Computed values

HSE06 run on Pd₃VTi₄ (P4/mmm), (110) surface, 6.1 Å film finished: calculated bandgap energy = 0.0 eV
BEEF-vdW run on PdPt₂Co (P4/mmm), (110) surface, 7.6 Å film finished: density of states within about 0.2 eV of the Fermi energy = 1.207 states/eV per atom, spin polarization near EF = -42.71 %, maximum site-projected spin moment = 2.079 Bohr magnetons
r2SCAN+D4 run on gold difluoride (Cmce), atomically thin sheet, 4 layers finished: cleavage energy = 0.4 J/m²
r2SCAN run on Si (Ia-3), (110) surface, 4.7 Å film, hydrogen-capped finished: IP = 5.2 eV
SevenNet-0 (machine-learned potential) run on Al₃RhTa₂ (P6₃/mmc), Nb replacing Ta, 1 in 12 finished: energy of substitution = -0.1 eV
r2SCAN run on Heusler FeCo2Ge (Fm-3m), Ga substituting for Ge, 1 in 8 finished: density of states within about 0.4 eV of the Fermi energy = 0.203 states/eV per atom, spin polarization near EF = 51.96 %, net μ_spin per cell = 47 Bohr magnetons, maximum site-projected spin moment = 3.120 Bohr magnetons
PBEsol+DMFT run on DyRuAsO (P4/nmm) finished: maximum dynamically screened moment of a d shell in the paramagnetic state = 0.037 Bohr magnetons, largest instantaneous d-electron local moment = 1.476 Bohr magnetons, QP mass enhancement = 1.153
optB88-vdW run on Ti₅GeSi₂ (Ama2), neutral missing Ge atom, 32-atom cell, from the pure elements (remark: doubtful: it includes the strain energy of another functional's geometry) finished: formation energy = 3.5 eV
PBEsol run on FeYSi (P4/nmm), La replacing Y, 1 in 8 finished: density of states within about 0.4 eV of the Fermi energy = 0.924 states/eV per atom
HSE06 run on Ga₄ZnAs₄S (R3m), (112̄0) surface, 7.9 Å film finished: calculated bandgap energy = 1.9 eV
r2SCAN run on Sc₇P₃ (P6₃mc), neutral Sc interstitial, 40-atom cell finished: density of states within about 0.4 eV of the Fermi energy = 0.856 states/eV per atom
HSE12+SOC run on In₃Cs (F222), Ga replacing In (6-fold site), 1 in 18 finished: calculated widest gap in the density of states around EF = 0.277 eV, calculated E_gap (HOMO-LUMO) = 0.277 eV
HSEsol run on InNb₄C₂Se (P6̄m2), (112̄0) surface, 6.5 Å film finished: density of states within about 0.2 eV of the Fermi energy = 0.496 states/eV per atom
PBEsol run on YbNi, (010) slab, about 10 Å thick, with Pt for the outermost Ni (remark: doubtful) finished: magnetization M = 0.1 μ_B/atom
PBEsol run on Y₂CaTe₃ (P3̄m1), (112̄0) surface, 6.5 Å film finished: work function = 3.0 eV
PBEsol run on Al₃CrHf₃Ge₂ (P31m), neutral missing Al atom, 27-atom cell finished: density of states within about 0.4 eV of the Fermi energy = 0.585 states/eV per atom, spin polarization near EF = -16.08 %, net μ_spin per cell = 1.835 Bohr magnetons, maximum site-projected spin moment = 0.962 Bohr magnetons